{"formula": "Lu3B5O12", "sg": "Pmna", "xc": "HSE06", "ΔHf [eV/atom]": -3.04}
{"formula": "LiUO3", "sg": "R3c", "xc": "r²SCAN+U", "ΔHf [eV/atom]": -3.17, "expt.": "formation enthalpy = -1522.3 kJ/mol, or -3.1555 eV/atom (298.15 K)"}
{"formula": "La₂ICl₅", "sg": "Pm", "xc": "r²SCAN+rVV10", "ΔHf [eV/atom]": -2.67}
{"formula": "ThCu₄Au intermetallic", "sg": "F4̄3m", "xc": "r2SCAN", "ΔHf [eV/atom]": -0.30}
{"formula": "TiTaNi₆ intermetallic", "sg": "P6̄m2", "xc": "r2SCAN", "ΔHf [eV/atom]": -0.39}
{"formula": "Ti₂MoIr intermetallic", "sg": "Fm3̄m", "xc": "r2SCAN", "ΔHf [eV/atom]": -0.68}
{"formula": "MnSi17N24", "sg": "Pm", "xc": "r2SCAN", "ΔHf [eV/atom]": -1.19}
{"formula": "Ba₃Te₄O₁₁", "sg": "P1̄", "xc": "r2SCAN", "ΔHf [eV/atom]": -1.95}
{"formula": "fluorite-type scandium(II) hydride", "sg": "Fm3̄m", "xc": "r2SCAN", "ΔHf [eV/atom]": -0.75, "expt.": "formation enthalpy = -200 kJ/mol"}
{"formula": "Lu₃Ni₂Ga₄ intermetallic", "sg": "Pnma", "xc": "r2SCAN", "ΔHf [eV/atom]": -0.67}
{"formula": "LuZr₅Ge₄ (lutetium zirconium germanide)", "sg": "Amm2", "xc": "r2SCAN", "ΔHf [eV/atom]": -0.86}
{"formula": "Ba₄P₃ (barium phosphide)", "sg": "Pbam", "xc": "r²SCAN+rVV10", "ΔHf [eV/atom]": -1.28}
{"formula": "MgHg₂Se₃ (magnesium mercury selenide)", "sg": "Imm2", "xc": "HSE06", "ΔHf [eV/atom]": -0.68}
{"formula": "GaNb₃O₉ (gallium niobium oxide)", "sg": "C2/c", "xc": "r2SCAN", "ΔHf [eV/atom]": -2.58}
{"formula": "K₂AgAs (potassium silver arsenide)", "sg": "Cmcm", "xc": "HSE06", "ΔHf [eV/atom]": -0.44}
{"formula": "Ru2Zn2B", "sg": "Cmcm", "xc": "r2SCAN", "ΔHf [eV/atom]": -0.17}